Simulation summary

[PBEsol on r2SCAN+rVV10 geometries] free-standing (-111) slab of monoclinic (P21/c) HfO2 with 6 cation layers, with 2 H2O taken up on each face, doped with 2 N for O and 1 O vacancy per 44 Å² cell, dopants in the outermost cation layer (remark: not checked against measurements; sensitive to the arrangement of H): Δ(E_vac,near − E_vac,far) on doping (faces near to and far from the dopants) = -0.77 eV
[PBEsol on r2SCAN+rVV10 geometries] freestanding (111)-oriented ZrO2 thin film 6 cation layers thick, cut from the ferroelectric orthorhombic Pca2_1 phase, polar axis c, with 1 × (OH⁻ added on the positive face and H⁺ added on the negative face), doped with 1 Ge for Zr per 46 Å² cell, dopants in the middle layers (remark: not checked against measurements; sensitive to the arrangement of H; its sign can depend on which middle layer the dopants took): change in the vacuum level difference across the slab relative to the undoped slab (positively polarised face minus negatively polarised face) = 0.29 eV
[r2SCAN+rVV10] unsupported (101) nanosheet comprising 6 cationic layers of t-HfO2 (P42/nmc), indexed on a 3.6 × 3.6 × 5.2 Å cell, with 2 H2O taken up on each face, doped with 1 La for Hf and 1 interstitial H per 45 Å² cell, dopants in the second cation layer at the face with the lower vacuum level before doping (remark: not checked against measurements; the doped film is only metastable; sensitive to the arrangement of H): vacuum-level step of the doped film minus that of the undoped film (each as the originally higher-level face minus the other) = 0.86 eV
[r2SCAN on r2SCAN+rVV10 geometries] a free-standing (001) film of 6 cation layers cut from monoclinic (P21/c) Hf0.5Zr0.5O2, Hf and Zr in alternate planes, 2×1 cell, bare, doped with 1 La for Hf and 1 interstitial H per 53 Å² cell, dopants in the middle layers (remark: not checked against measurements; its sign can depend on which middle layer the dopants took): vacuum-level step of the doped film minus that of the undoped film (each as the originally higher-level face minus the other) = -0.23 eV
[r2SCAN+rVV10] freestanding (001)-oriented ZrO2 thin film 6 cation layers thick, cut from the ferroelectric orthorhombic Pca2_1 phase, c as the polar axis, (1×2) cell, adsorbates: 2 OH⁻ (positive face) and 2 H⁺ (negative face), defects per 53 Å² cell: 2 Y_Zr and 1 V_O, dopant site: outermost cation layer at the negative polar face (remark: not checked against measurements; includes a lasting rearrangement of the host; sensitive to the arrangement of H): change in the vacuum level difference across the slab relative to the undoped slab (positively polarised face minus negatively polarised face) = -0.80 eV
[r2SCAN on r2SCAN+rVV10 geometries] free-standing (001) slab of monoclinic (P21/c) Hf0.5Zr0.5O2 with 6 cation layers, Hf and Zr in alternate planes, 2×1 cell, bare, doped with 1 Y for Hf and 1 interstitial H per 53 Å² cell, dopants in the middle layers (remark: not checked against measurements; its sign can depend on which middle layer the dopants took): vacuum-level step of the doped film minus that of the undoped film (each as the originally higher-level face minus the other) = -0.29 eV
[r2SCAN+rVV10] a free-standing (-111) film of 6 cation layers cut from monoclinic (P21/c) Hf0.5Zr0.5O2, Hf and Zr in alternate planes, with 2 H2O taken up on each face, doped with 1 Ti for Hf per 44 Å² cell, dopants in the middle layers (remark: not checked against measurements; sensitive to the arrangement of H; its sign can depend on which middle layer the dopants took): vacuum-level step of the doped film minus that of the undoped film (each as the originally higher-level face minus the other) = 0.11 eV
[r2SCAN on r2SCAN+rVV10 geometries] freestanding (111)-oriented HfO2 thin film 6 cation layers thick, cut from the ferroelectric orthorhombic Pca2_1 phase, [001] polar axis, 1×2 in-plane cell, 2 × (OH⁻ added to the positive side, H⁺ to the negative side), 2 × Hf→Y substitution and 1 × O vacancy in each 90 Å² cell, dopants at mid-thickness (remark: not checked against measurements; sensitive to the arrangement of H; its sign can depend on which middle layer the dopants took): change in the vacuum level difference across the slab relative to the undoped slab (positively polarised face minus negatively polarised face) = -0.43 eV
[r2SCAN on r2SCAN+rVV10 geometries] unsupported (101) nanosheet comprising 6 cationic layers of t-ZrO2 (P42/nmc), indexed on a 3.6 × 3.6 × 5.2 Å cell, with 2 H2O taken up on each face, doped with 2 Gd for Zr and 1 O vacancy per 45 Å² cell, dopants in the outermost cation layer (remark: not checked against measurements; sensitive to the arrangement of H): Δ(E_vac,near − E_vac,far) on doping (faces near to and far from the dopants) = -1.23 eV
[LDA on r2SCAN+rVV10 geometries] a free-standing (111) film of 6 cation layers cut from polar orthorhombic (Pca21) ZrO2, polar axis c, with 1 × (OH⁻ added on the positive face and H⁺ added on the negative face), doped with 2 Al for Zr and 1 O vacancy per 46 Å² cell, dopants in the outermost cation layer at the polarization's negative face (remark: not checked against measurements; includes a lasting rearrangement of the host; sensitive to the arrangement of H): change in the vacuum level difference across the slab relative to the undoped slab (positively polarised face minus negatively polarised face) = -0.87 eV
[PBEsol on r2SCAN+rVV10 geometries] a free-standing (101) film of 6 cation layers cut from tetragonal (P42/nmc) Hf0.5Zr0.5O2, indexed on a 3.6 × 3.6 × 5.2 Å cell, Hf and Zr in alternate planes, with 2 H2O taken up on each face, doped with 2 N for O and 1 O vacancy per 45 Å² cell, dopants in the middle layers (remark: not checked against measurements; sensitive to the arrangement of H; its sign can depend on which middle layer the dopants took): vacuum-level step of the doped film minus that of the undoped film (each as the originally higher-level face minus the other) = -0.55 eV
[r2SCAN on r2SCAN+rVV10 geometries] a free-standing (001) film of 6 cation layers cut from monoclinic (P21/c) Hf0.5Zr0.5O2, Hf and Zr in alternate planes, 2×1 cell, bare, doped with 2 Nd for Hf and 1 O vacancy per 53 Å² cell, dopants in the middle layers (remark: not checked against measurements; its sign can depend on which middle layer the dopants took): vacuum-level step of the doped film minus that of the undoped film (each as the originally higher-level face minus the other) = -0.28 eV
[r2SCAN on r2SCAN+rVV10 geometries] unsupported (101) nanosheet comprising 6 cationic layers of t-Hf0.5Zr0.5O2 (P42/nmc), indexed on a 3.6 × 3.6 × 5.2 Å cell, Hf and Zr in alternate planes, with 2 H2O taken up on each face, doped with 2 Gd for Hf and 1 O vacancy per 45 Å² cell, dopants in the outermost cation layer at the face with the higher vacuum level before doping (remark: not checked against measurements; sensitive to the arrangement of H): vacuum-level step of the doped film minus that of the undoped film (each as the originally higher-level face minus the other) = -1.66 eV
[r2SCAN on r2SCAN+rVV10 geometries] freestanding (111)-oriented Hf0.5Zr0.5O2 thin film 6 cation layers thick, cut from the ferroelectric orthorhombic Pca2_1 phase, polar axis c, Hf and Zr in alternate planes, with 1 × (OH⁻ added on the positive face and H⁺ added on the negative face), doped with 1 Si for Hf per 45 Å² cell, dopants in the middle layers (remark: not checked against measurements; sensitive to the arrangement of H; its sign can depend on which middle layer the dopants took): change in the vacuum level difference across the slab relative to the undoped slab (positively polarised face minus negatively polarised face) = 0.33 eV
[PBEsol on r2SCAN+rVV10 geometries] a free-standing (0001) film of 7 cation layers cut from wurtzite (P63mc) AlN, 2×2 cell, with 3 × (OH⁻ added on the positive face and H⁺ added on the negative face), doped with 1 In for Al per 33 Å² cell, dopants in the middle layers (remark: not checked against measurements; sensitive to the arrangement of H; its sign can depend on which middle layer the dopants took): change in the vacuum level difference across the slab relative to the undoped slab (positively polarised face minus negatively polarised face) = -0.23 eV
[PBEsol on r2SCAN+rVV10 geometries] a free-standing (0001) film of 7 cation layers cut from wurtzite (P63mc) ZnO, 2×2 cell, with 2 × (OH⁻ added on the positive face and H⁺ added on the negative face), doped with 1 Ga for Zn and 1 N for O per 36 Å² cell, dopants in the outermost cation layer at the polarization's positive face (remark: not checked against measurements; sensitive to the arrangement of H): change in the vacuum level difference across the slab relative to the undoped slab (positively polarised face minus negatively polarised face) = 0.98 eV
[r2SCAN+rVV10] a free-standing (001) film of 6 cation layers cut from polar orthorhombic (Pca21) HfO2, polar axis c, 1×2 cell, with 2 × (OH⁻ added on the positive face and H⁺ added on the negative face), doped with 2 Sm for Hf and 1 O vacancy per 52 Å² cell, dopants in the outermost cation layer at the polarization's negative face (remark: not checked against measurements; sensitive to the arrangement of H): change in the vacuum level difference across the slab relative to the undoped slab (positively polarised face minus negatively polarised face) = -0.78 eV